Calculated properties

[r²SCAN] MnSn4Te4Se in I4: enthalpy of formation = -0.34 eV/atom
[r²SCAN] wadsleyite (dimagnesium silicate) in Imma, Pb at the Si position, 1 in 8 (remark: doubtful: the cell isn't fully relaxed): substitution energy E_sub = 7.19 eV
[r²SCAN] CsCl2 in I4/mmm, (100) surface, 9.4 Å film: E_vac − E_VBM = 6.17 eV
[PBEsol] CaLaPdAu (110) in F-43m, 7.6 Å film: N(E) within ~0.2 eV of EF = 0.745 states/eV per atom